When the reaction ScCpCl* → Sc(Cp)* + Cl* on Sc/Si-terminated ScSi(010) (axes c < a < b) is calculated with rev-vdW-DF2 (remark: this method missed its lab check; the program warned about an electronic state), the activation barrier relative to the adsorbed reactant is 0.86 eV.
We ran optB86b-vdW on r²SCAN geometries on vacancy-mediated Ga diffusion in CuAl2 (space group I4/mcm, tetragonal) (substitutional on the Al site, paired with an Al vacancy, chemical potentials limited by the elemental phases or spontaneous vacancy formation, competing compounds neglected) (remark: the same calculation in r2SCAN missed its lab check; an upper bound; diffusion in real samples may be far faster) and found that its Ea for diffusion, equilibrium cv, Cu-rich is 1.66 eV and its Ea for diffusion, equilibrium cv, Al-rich is 1.90 eV.
When Ca-doped polar orthorhombic Hf0.5Zr0.5O2 (Pca2₁) with Ca on 6.25% of cation sites and charge-compensating vacancies on 3.12% of O sites ((001) film with εxx = εyy = +2% in the film plane, one quasirandom Hf15Zr15Ca2O62 supercell, monodomain, index 1 for the long axis, index 3 for the polarization direction relative to fluorite) is calculated with r²SCAN+rVV10 (remark: not checked against measurements), the elastic stiffness C11 is 261 GPa, the elastic stiffness C22 is 345 GPa, the elastic stiffness C33 is 342 GPa, the elastic stiffness C23 is 107 GPa, the elastic stiffness C13 is 82 GPa and the elastic stiffness C12 is 82 GPa.
We ran RPBE-D3//r²SCAN+rVV10 on the CH4 adsorption complex on OH-covered amorphous Al2O3, with 7.2 OH groups/nm² (non-dissociative adsorption, θ = 0.90 nm⁻²) (remark: not checked against measurements; one small patch, and a learned potential made the glass; the surface is metastable, as it has a lower form) and found that its adsorption energy E_ads (negative = exothermic) is -0.25 eV.
When the gas-phase dissociation CpH⁺ → Cp + H⁺ (parent molecule: cyclopentadiene) is calculated with ωB97M-V//ωB97X-D3(BJ) (remark: not checked against measurements), the dissociation energy at 0 K is 8.60 eV.
We ran HSE06 hybrid DFT on interstitial C in beta-Si3N4 (space group P63/m) (net spin 0 μB at charge +2 and 1 μB at charge +1) and found that its (2+/+) thermodynamic transition level above the valence band edge is 0.92 eV and its (2+/+) thermodynamic transition level below the conduction band edge is 4.85 eV.
We ran DFT (PBEsol) on randomly placed Ge atoms on Si sites in WSi2 (space group I4/mmm, tetragonal) (Si-site fraction 18%, overall site fraction 12.2/100) and found that its theoretical density is 10.4 g/cm^3 and its (V − V_perfect)/V_perfect at equal number of lattice sites (uncertainty ≥ 0.5 pp) is 2.2 %.
When the gas-phase dissociation Mo(O)Me⁻ → MoO + CH3⁻ is calculated with ωB97M-V//ωB97X-D3(BJ) (remark: not checked against measurements; a ground state's spin is unsure), the dissociation energy at 0 K is 3.91 eV.